Calculated properties

compound, system, functional, remark, result
CH₂CHCH₂-precovered Ir(211) (1.8 CH₂CHCH₂ per nm²) with adsorbed CH₃OH, 1.09 nm² cell, RPBE//rev-vdW-DF2, the same calculation in rev-vdW-DF2 missed its lab check on clean surfaces, ΔE_ads (negative for stable adsorption) 0.02 eV; adsorption energy difference from the bare surface (positive if weaker) 0.29 eV
N₂H₄ adsorbed on Ru(101̄5) precovered with 1.2 chd per nm², "1.69 nm² cell, chd: 1,3-cyclohexadiene", rev-vdW-DF2, this method missed its lab check on clean surfaces, ΔE_ads (negative for stable adsorption) -1.62 eV